DFT results

chlorine-terminated (101) surface of α-cristobalite SiO2 with 4.9 Cl atoms/nm², C atom (in CH3; bonded to 3 H, and to Si of the surface) of reacted AlMe2Cl (split into CH3AlCl2 (with Cl from the slab, on Cl) and CH3 (on Si)), adsorbed at an areal density of 0.61/nm²
functional: HSE06 ΔSCF on r²SCAN+rVV10 geometries
remark: its lab check passed, but had no case like this; other products may be lower
C 1s BE (vs. E_vac of the adsorbate-free surface, one-point calibration to experiment): 289.73 eV

hydroxylated monoclinic ZrO2(-111), with 4.5 bridging OH per nm², C atom (bonded to 3 H and C) of intact adsorbed BuSH, coverage 0.75 per nm²
functional: r²SCAN ΔSCF on r²SCAN+rVV10 geometries
remark: its lab check passed, but had no case like this; at best metastable, as a reacted form is lower; a bond of the surface opens
C 1s BE (vs. E_vac of the adsorbate-free surface, one-point calibration to experiment): 289.52 eV